[PBEsol] cubic Cu in Fm-3m, cubic, aluminum impurity atom on the (111) facet, unreconstructed stepped (332) surface, 11.7 Å wide terraces, close-packed B steps with triangular microfacets, decorated with one Al adatom every 7.6 Å along the edge: Δz above the unrelaxed step-edge atoms = -0.14 angstrom, Δx from the unrelaxed step edge (+x towards the lower terrace) = 2.09 angstrom, minimum Al-Cu distance = 2.43 angstrom